Computed values

As measured, W (Im-3m) has a shear modulus of 150 GPa (approximate), a Young's modulus of 410 GPa (wire), a C11 of 515 GPa (bcc, 298 K) and a C12 of 198 GPa (bcc, single crystal, 298 K). DFT-LDA predicts that tungsten (space group Im$\bar{3}$m, #229) has a mean density of states in a window of roughly ±0.2 eV centred on E$_{F}$ of 0.480 states/eV per atom, an average v$_{F}$ of 8.281 10⁵ m/s, a G$_{H}$ of 161.6 GPa, an E$_{VRH}$ of 418.9 GPa, a c$_{11}$ of 579.1 GPa and a c$_{12}$ of 225.0 GPa.